A neutral tungsten antisite on the titanium site (site 1 of 2) in WTi3O8 [P2/m] (24 atoms per supercell, pure elements as reference) was studied in HSE06 (remark: doubtful: it includes the strain energy of another functional's geometry), where its formation energy equals 3.75 eV.

A neutral vacancy on the aluminum sublattice (next to 12 Al, 1 Ru and 1 Y) in YRuAl11 [P-1] (26 atoms per supercell, pure elements as reference) was studied in HSE06 (remark: doubtful: it includes the strain energy of another functional's geometry), where its formation energy equals 0.80 eV.

Neutral interstitial carbon in Y5CS5 [P-1] (33 atoms per supercell, pure elements as reference) was studied in HSE06 (remark: doubtful: it includes the strain energy of another functional's geometry), where its formation energy equals -0.33 eV.

Within LDA, a neutral vacancy on the barium sublattice (next to 2 Se and 4 Te) in Ba4SeTe3 [Cmmm] (32 atoms per supercell, pure elements as reference) (remark: doubtful: it includes the strain energy of another functional's geometry) is found to have a formation energy of 6.42 eV.

Within PBEsol, a neutral Mg interstitial in MgAu8Al2 [P-1] (33-atom cell, from the pure elements) is found to have a formation energy of -0.59 eV.

A neutral platinum antisite on the silicon site (site 2 of 3) in La2ScPt3Si4 [P-4m2] (30 atoms per supercell, pure elements as reference) was studied in PBEsol, where its formation energy equals 1.54 eV.

A neutral tungsten antisite on the tellurium site in a sheet of WSTe (48 atoms per supercell, pure elements as reference) was studied in PET-OMat-S (machine-learned potential), where its formation energy equals 4.06 eV.

Within SevenNet-l3i5 (machine-learned potential), a neutral vacancy on the indium sublattice in InGa2As2Sb [Cm] (36 atoms per supercell, pure elements as reference) is found to have a formation energy of 1.62 eV.

A neutral Sn-on-Bi antisite in Au2In2SnBi [R3m] (24-atom cell, from the pure elements) was studied in LDA (remark: doubtful: it includes the strain energy of another functional's geometry), where its formation energy equals -0.20 eV.

Within PET-MAD-S 1.6 (machine-learned potential), a neutral Zn vacancy in PtCu6Zn [P4/mmm] (32-atom cell, from the pure elements) is found to have a formation energy of 1.66 eV.

Within r²SCAN-L, a neutral gallium antisite on the titanium site (site 1 of 2) in Ti6GaSi [P-6m2] (24 atoms per supercell, pure elements as reference) (remark: doubtful: it includes the strain energy of another functional's geometry) is found to have a formation energy of 0.06 eV.

A neutral interstitial helium atom in V4GeSiN2 [P-6m2] (32 atoms per supercell, pure elements as reference) was studied in HSE06 (remark: doubtful: it includes the strain energy of another functional's geometry), where its formation energy equals 4.49 eV.